First-principles data

Formula, Space group, Functional, Computed min. direct gap [eV]
orthorhombic CaHfO3 (calcium hafnate), No. 63, HSE06, 4.88
tetragonal CdZn2Ge3As2P4, No. 122, HSE06, 1.58
RhTa13O34, P1, HSE06, 3.46
rhombohedral HfAl4C4, No. 166, HSE06, 1.47